[r²SCAN] orthorhombic N6P2SnTi in #44: E_f = -0.52 eV per atom
[GGA-PBEsol] monoclinic ordered Sc0.5Al0.5N in #8 (remark: doubtful: it includes the strain energy of another functional's geometry): E_f = -1.80 eV per atom
[GGA-PBE] Pb4Hf3ZrO12 in I4mm (remark: doubtful: it includes the strain energy of another functional's geometry): E_f = -2.57 eV per atom
[rVV10] tetragonal lead oxide (PbO) in #129: E_f = -1.24 eV per atom; vs expt.: formation enthalpy -52.4 kcal/mol (red, II)
[DFT-LDA] tetragonal rubidium gallium fluoride (RbGaF4) in #119: E_f = -2.78 eV per atom
[GGA-PBEsol] Al3InGa4As8 in R3m: E_f = -0.33 eV per atom
[r²SCAN+rVV10] rhombohedral SSb2Te2 in #160 (remark: doubtful: it includes the strain energy of another functional's geometry): E_f = -0.15 eV per atom
[GGA-PBE] Fe3NiSbAs7 in Pm: E_f = -0.21 eV per atom